Calculated properties

rock-salt lead(II) selenide, starting from the halite prototype by HSEsol → calculated band gap 0.67 eV; vs observed: band gap 0.26 eV (NaCl type, at L)
In4NPAs2 in I-4 by GGA-PBE (remark: doubtful: it includes the strain energy of another functional's geometry) → energy of formation -0.08 eV/atom
TiNbN2 in P4/mmm, -1.6% uniaxial strain parallel to [001] by GGA-PBEsol → volume 9.8 Å³/atom
PtPdSi2 in Pmc21 by GGA-PBE → lattice constant a 3.557 Å, lattice constant b 6.085 Å, lattice constant c 5.624 Å, density 9.757 g/cm³, mean distance to the nearest neighbour 2.447 Å, shortest distance from Pd to its first shell of neighbours 2.465 Å